crystal  symmetry  case  theory  remark  result
Ta₃Pd  Pm3̄n, No. 223  point defect Au_Pd, 1 in 8  optB88-vdW  -  near-Fermi-level density of states (DOS, window half-width ≈ 0.4 eV) 1.036 states/eV per atom
Sc3Fe4Ge2Si2  Immm  -  HSE12s  not the ground state  near-Fermi-level density of states (DOS, window half-width ≈ 0.4 eV) 0.316 states/eV per atom; spin polarisation near the Fermi level -31.35 %; largest local magnetic moment (spin contribution) 3.262 μB
Ti₂AlC  R3̄m, No. 166  neutral point defect Vac_Al, 28-atom cell  GGA-PBEsol  -  near-Fermi-level density of states (DOS, window half-width ≈ 0.4 eV) 0.515 states/eV per atom
UGa3  Pm-3m  neutral U vacancy, 32-atom cell  GGA-PBEsol  -  near-Fermi-level density of states (DOS, window half-width ≈ 0.4 eV) 1.259 states/eV per atom; spin polarisation near the Fermi level 3.12 %; total spin moment m_s of the cell 2.864 μB; largest local magnetic moment (spin contribution) 1.934 μB
Nb₄O₅  P4₂/nmc, No. 137  -  r²SCAN+rVV10  doubtful: a missing or small moment may come from starting with too little spin, or none  near-Fermi-level density of states (DOS, window half-width ≈ 0.4 eV) 0.289 states/eV per atom
ScTiNi₂  P4/mmm, No. 123  point defect Pt_Ni, 25% Pt  HSE  -  near-Fermi-level density of states (DOS, window half-width ≈ 0.4 eV) 0.537 states/eV per atom
TiNbCAs  P3̄m1, No. 164  neutral point defect C_As, 32-atom cell  HSE  -  near-Fermi-level density of states (DOS, window half-width ≈ 0.4 eV) 0.214 states/eV per atom
Ca₂Pt₂Ge  Fdd2, No. 43  neutral point defect Vac_Ge, 30-atom cell  r²SCAN+D3(BJ)-ATM  -  near-Fermi-level density of states (DOS, window half-width ≈ 0.4 eV) 0.349 states/eV per atom
Nb4C2SiSn  P-6m2  neutral Nb-on-Si antisite, 32-atom cell  r²SCAN  -  near-Fermi-level density of states (DOS, window half-width ≈ 0.4 eV) 0.487 states/eV per atom
Zr₂TiC₃  I4/mmm, No. 139  -  HSE  -  near-Fermi-level density of states (DOS, window half-width ≈ 0.4 eV) 0.102 states/eV per atom
Ta2W3  R-3m  neutral W vacancy (next to 6 Ta and 2 W), 35-atom cell  r²SCAN+SOC  -  near-Fermi-level density of states (DOS, window half-width ≈ 0.4 eV) 0.526 states/eV per atom
CaY₃Pt₈  P3m1, No. 156  point defect Cu_Pt (site 2 of 4), 1 in 24  GGA-PBEsol  -  near-Fermi-level density of states (DOS, window half-width ≈ 0.4 eV) 0.599 states/eV per atom